Task: estimate the r²SCAN-D4//ωB97X-D3(BJ) result for gaseous NiO (name: nickel monoxide) (remark: not checked against measurements; a ground state's spin is unsure).
Answer: EA_ad 1.48 eV and negative-ion vertical detachment energy 1.53 eV

Task: estimate the LAK on r²SCAN geometries result for a Zn atom (bonded to 5 O; to 4 O without the defect; 3.58 Å from the defect) at an O vacancy holding one H (charge +1; as H on metal; the missing O was bonded to 2 In and 1 Ga; nearest metals Ga at 1.6 Å, In at 2.1 Å, In at 2.9 Å, In at 3.1 Å and Ga at 3.2 Å) in In-Ga-Zn oxide (amorphous, 4:2:3 metal atomic ratio) (remark: such values missed their lab check; a learned potential made the glass).
Answer: electric quadrupole interaction constant C_Q(⁶⁷Zn) -17.1 MHz

Q: What does r2SCAN give for an O atom (bonded to 1 In, 1 Ga and 2 Zn at 1.83 to 2.31 Å) in non-crystalline InGaZnO4 formed by cooling at 3 kelvin per picosecond (quenched sample no. 7, free of defects) (remark: such values missed their lab check; a learned potential made the glass)?
A: The C_Q (e²qQ/h) of ¹⁷O is 3.01 MHz and the asymmetry parameter of the nuclear quadrupole interaction is 0.34.

Q: What does PBE0-D3(BJ)//ωB97X-D3(BJ) give for dissociative electron capture by gaseous IrF3Cl to give IrF3⁻ and atomic chlorine (remark: not checked against measurements; a ground state's spin is unsure)?
A: The thermochemical onset at 0 K is 0.18 eV.

Q: What does HSE06-D3(BJ)//r²SCAN+rVV10 give for the etch step (*Ge)2SiCl2 → the surface without it + SiCl2(g) (SiCl2 leaving; once the site has reacted with 1 Cl2; Ge in place of two of the site's Si neighbours) on mono-Cl-terminated Si(100)-(2×1) (one Cl bonded to each dimer atom) (surface unit cell of 1.18 nm²) (remark: r2SCAN+rVV10 missed its lab check on desorption; includes the strain of a crowded layer)?
A: The overall reaction energy to the desorbed products is 1.46 eV and the desorption energy of the product molecule is 0.43 eV.

Q: What does rev-vdW-DF2 give for atomic O adsorbed on Ir(111) precovered with 1.2 (MeCp) per nm² (1.61 nm² cell)?
A: The minimum adsorbate–surface O–Ir distance is 2.05 Å.

Q: What does r²SCAN+rVV10 give for the anatase polymorph of TiO2 with 3 Ga and 3 Ta incorporated substitutionally at Ti sites for every 8 formula units (SG P1, 1 SQS cell, unstressed, ideal-anatase axes a ≤ b) (remark: not checked against measurements)?
A: The lattice parameter a is 3.756 Å, the length of lattice vector b is 3.786 Å, the c-axis lattice constant is 10.275 Å, the V/Z is 36.52 Å3 and the largest departure of a unit-cell angle from 90° is 0.3 °.

Task: estimate the r²SCAN + a wind-force scattering model result for the jump of one solute Ag atom into a neighboring Nb vacancy in Nb [Im-3m] (2.86 Å jump with fractional vector 0.5, 0.5, 0.5) (remark: this method missed its lab check; its sign is often wrong in transition metals).
Answer: electron-wind parameter K = ρZ_wind for I ∥ jump vector, counted negative when the wind drives the atom along the electron flow 35 μΩ·cm

Task: estimate the r2SCAN result for H_i in a-In-Ga-O (In:Ga = 2:1) (q = -1, d(H–In) = 1.70 Å, d_min(H···O) = 2.20 Å) (remark: a learned potential made the glass; this method's wavenumbers just missed their lab check).
Answer: frequency of the highest harmonic H mode 1862 1/cm and net charge on H by Bader partitioning -0.28 e

Q: What does transition-state theory on optB88-vdW//r²SCAN+rVV10 give for the reaction Hf(MeCp)2Me(OMe) → Hf(MeCp)2Me* + OMe* (Hf(MeCp)2Me(OMe) = methoxo(methyl)bis(methylcyclopentadienyl)hafnium) on bare TiN(100) surface (10 Pa gas pressure, 1.16 nm² cell) (remark: r2SCAN+rVV10 missed its lab check on sticking probabilities; with estimated vibrations)?
A: The log10 of the first-order rate constant for reaction of the adsorbed species, in s⁻¹, at 250 °C is 3.0.

Task: estimate the optB88-vdW//rev-vdW-DF2 result for the reaction SiHI2* → SiHI* + I* on Co/Si-terminated CoSi(100) (remark: not checked against measurements; a bond is so stretched that an adsorbate may be little more than its pieces).
Answer: energy change of the surface reaction, each species adsorbed on its own -0.03 eV

Q: What does r²SCAN+rVV10 give for adsorbed OH on bare Ti(0001) (molecularly adsorbed at 0.84 per nm²) (remark: the slab's magnetism is unchecked; the slab's magnetism is probably much exaggerated; at best metastable, as a reacted form is lower in r2SCAN+rVV10)?
A: The shortest O-Ti bond length between adsorbate and surface is 2.09 Å and the largest change in d(O–H) from the free to the adsorbed molecule is -0.010 Å.

Q: What does r2SCAN give for an O atom (bonded to 3 In at 2.10 to 2.26 Å) in In2O3 (amorphous) (quenched sample no. 2, free of defects) (remark: such values missed their lab check; a learned potential made the glass)?
A: The C_Q (e²qQ/h) of ¹⁷O is 5.60 MHz and the asymmetry parameter of the nuclear quadrupole interaction is 0.55.

Task: estimate the DD-RSH-CAM result for a Cl substitutional on Se (ClSe) in 2H-MoSe2 (remark: not converged with the cell's size; this method missed its lab check).
Answer: charge-state transition level (1+/0) referenced to the VBM 0.89 eV and charge-state transition level (1+/0) under the CBM 0.49 eV

Task: estimate the transition-state theory on HSE06-D3(BJ)//r²SCAN+rVV10 result for the etch step (*O)2(*S)SiF + HF(g) → (*O)2SiF2 + *SH (HF breaking the Si-S back bond; S in place of one of the site's O neighbours) on α-cristobalite SiO2 cut along the (101) plane and hydroxylated to 4.9 Q³ Si–OH groups per nm² (1.63 nm² supercell) (remark: r2SCAN+rVV10 missed its lab check on barriers; a higher saddle may lie on the way).
Answer: log10 of the forward rate per vacant site (s⁻¹) from the gas at a reactant partial pressure of 1 Torr and 250 °C -7.3, log10 of the forward rate per vacant site (s⁻¹) from the gas at a reactant partial pressure of 1 Torr and 600 °C -3.4, log10 of the rate constant in s⁻¹ for reaction from the adsorbed state at 25 °C -15.4, log10 of the rate constant in s⁻¹ for reaction from the adsorbed state at 250 °C -3.4 and log10 of the rate constant in s⁻¹ for reaction from the adsorbed state at 600 °C 3.0

Task: estimate the HSE06 result for HfGa2 [I41/amd] (geometry optimized at the r²SCAN level).
Answer: areal ballistic conductance for transport normal to the (001) plane 0.298 ×10¹⁵ S/m², areal ballistic conductance for transport normal to the (100) plane 0.444 ×10¹⁵ S/m², areal ballistic conductance for transport normal to the (110) plane 0.456 ×10¹⁵ S/m², areal ballistic conductance for transport normal to the (101) plane 0.440 ×10¹⁵ S/m² and areal ballistic conductance for transport normal to the (111) plane 0.455 ×10¹⁵ S/m²

Task: estimate the PBEsol result for randomly distributed N interstitials in Al3Sc [Pm-3m] (c = 5.8/100 per lattice site).
Answer: root mean square deviation (RMSD) of atomic positions from the lattice sites 0.06 Å, largest principal strain against the perfect crystal at equal volume (in any cell, uncertain by up to 2 points) 0.4 %, mean coordination number (CN) of an interstitial with Al atoms 4 and mean coordination number (CN) of an interstitial with Sc atoms 2

Task: estimate the r²SCAN+rVV10 result for one H2O molecule in a-Si:H with 10 at.% H (H12Si108 model) (static geometry at the minimum-energy site of one simulation cell, centre 2.66 Å from the closest atom of the guest-free glass, closest contact H···H = 1.77 Å) (remark: a learned potential made the glass; bonds of the glass change; for the intact gas, which may also react with the glass).
Answer: guest harm. vib. freq. (7th highest, glass fixed) 290 1/cm, guest harm. vib. freq. (8th highest, glass fixed) 170 1/cm and guest harm. vib. freq. (9th highest, glass fixed) 160 1/cm

Q: What does ωB97M-V//ωB97X-D3(BJ) give for gaseous Rh(CH3NC(CH2)NCH3)(CO)2?
A: The multiplicity of the most stable spin state is 2.

Q: What does rev-vdW-DF2 give for Ni(CH2CHCH2)2(ads) → Ni(CH2CHCH2)(CH2CHCH)(ads) + H(ads) on NiSi(111) with mixed Ni/Si termination (remark: this method missed its lab check)?
A: The energy barrier for the surface reaction from the adsorbed initial state is 1.21 eV and the Ea,app (from the gas-phase reactant) is -1.99 eV.

Q: What does r2SCAN give for the MnP-type NiSi(010) / about 5 Å of melt-quenched TiN / MnP-type NiSi(010) junction (lowest-energy of 3 small samples, layers listed bottom to top, close-packed rows parallel) (remark: a learned potential made the glass; the film has reacted with the leads)?
A: The q_Bader(N), interlayer average is -1.74 e and the q_Bader(Ti), interlayer average is 1.71 e.

Q: What does ωB97X-D3(BJ) give for the transition state of the gas-phase reaction HfCpCl3 + Si(OH)(NH2)3 → Hf(OSi(NH2)3)Cl3 + CpH (singlet path; second reactant: a molecular model of a silanol on nitride; surface modeled: silicon nitride) (remark: another of the model's groups binds in the highest saddle, which may lie too low)?
A: The length of the Hf-C bond being cleaved is 2.55 Å, the Mayer bond index of the breaking Hf···C bond is 0.69, the length of the H-O bond being cleaved is 1.26 Å, the Mayer bond index of the breaking H···O bond is 0.36, the Hf-O distance (forming bond) is 2.11 Å and the forming-bond Hf-O Mayer BO is 0.66.

Q: What does r2SCAN give for a Ga atom (bonded to 4 O; to 5 O without the defect; 3.86 Å from the defect) at an O vacancy (charge 0; the missing O was bonded to 3 Ga; nearest metals Ga at 1.2 Å, Ga at 1.9 Å, Ga at 2.5 Å, Ga at 3.3 Å and Ga at 3.4 Å) in Ga2O3 (amorphous) (remark: such values missed their lab check; a learned potential made the glass; includes a lasting rearrangement of the glass)?
A: The ⁷¹Ga C_Q is -26.6 MHz and the asymmetry parameter of the nuclear quadrupole interaction is 0.22.

Q: What does LDA give for Hf0.5Zr0.5O2 with the monoclinic P21/c structure, Dy acceptors on 6.25% of the cation sublattice, O-site vacancies (1.56%) providing charge compensation (fully relaxed, single Hf15Zr15Dy2O63 SQS) (remark: not checked against measurements)?
A: The mean high-frequency relative permittivity is 5.05.